Computed values

Crystal & Case & Method & Remark & Relative energy with respect to the polar structure [meV per 5-atom cell] \\
\hline
an α-In2Se3-type monolayer of Ga2S3 & in a form with both metals fourfold, on its own relaxed lattice & GGA-PBEsol & not checked against measurements & 112.49 \\
an α-In2Se3-type monolayer of Ga2SeTe2 (Se-Ga-Te-Ga-Te from the bottom) & the polar form is the one with its fourfold metal below, lowest form kept from a search in a 2×2 cell, on the polar form's lattice, space group P1 & r2SCAN+rVV10 & not checked against measurements; rough, as the gap is nearly or fully closed; the gap closes away from the polar form, so it's sensitive to the k-mesh; the polar form is unstable; only roughly relaxed, and may have returned to the polar or another known form & -209.00 \\
single-layer α-In2Se3-structured Al2SeTe2 with atomic planes Te/Al/Se/Al/Te from the bottom up & in a form that is polar, but stacked as AbBaC, on the polar form's lattice & GGA-PBEsol & not checked against measurements; the gap closes away from the polar form, so it's sensitive to the k-mesh & 18.17 \\
an α-In2Se3-type monolayer of Ga2Se3 & at -2% biaxial strain, in a form with sixfold metals and the middle anion off-centre, on the polar form's lattice & DFT-LDA & not checked against measurements; the gap closes away from the polar form, so it's sensitive to the k-mesh & 80.60 \\
AlInTe3 quintuple layer of α-In2Se3 type (Te-In-Te-Al-Te from the top) & the polar form is the one with its fourfold metal below, in a form with sixfold metals and the middle anion off-centre, on its own relaxed lattice & DFT-LDA & not checked against measurements; the gap closes away from the polar form, so it's sensitive to the k-mesh & -41.13 \\
an α-In2Se3-type monolayer of AlGaSe2Te (Se-Al-Te-Ga-Se from the bottom) & the polar form is the one with its fourfold metal below, in a form with sixfold metals and the middle anion centred (AbCaB), on its own relaxed lattice & r²SCAN & not checked against measurements; the gap closes away from the polar form, so it's sensitive to the k-mesh; the polar form is unstable & -50.56 \\
an α-In2Se3-type monolayer of Ga2S2Se (S-Ga-S-Ga-Se from the bottom) & the polar form is the one with its fourfold metal below, in a form that is polar, but stacked as AbBaC, on its own relaxed lattice & r²SCAN & not checked against measurements & 7.32 \\
an α-In2Se3-type monolayer of In2S2Se (S-In-Se-In-S from the bottom) & in a form with sixfold metals and the middle anion off-centre, on its own relaxed lattice & GGA-PBEsol & not checked against measurements & -104.99 \\
single-layer α-In2Se3-structured Al2Se2Te with atomic planes Se/Al/Se/Al/Te from the bottom up & the polar form is the one with its fourfold metal below, in a form with sixfold metals and the middle anion centred (AbCaB), on the polar form's lattice & DFT-LDA & not checked against measurements; the gap closes away from the polar form, so it's sensitive to the k-mesh & 249.64 \\
single-layer α-In2Se3-structured Al2SSe2 with atomic planes Se/Al/S/Al/Se from the bottom up & in a form with both metals fourfold, on its own relaxed lattice & r²SCAN & not checked against measurements & 174.77 \\
1L-Ga2Te3 (α-In2Se3 type) & in a form with sixfold metals and the middle anion centred (AbCaB), on its own relaxed lattice & r2SCAN+rVV10 & not checked against measurements; the gap closes away from the polar form, so it's sensitive to the k-mesh; the polar form is unstable & 336.81 \\
an α-In2Se3-type monolayer of In2Te3 & in a form with sixfold metals and the middle anion off-centre, on the polar form's lattice & r²SCAN & not checked against measurements & 94.39 \\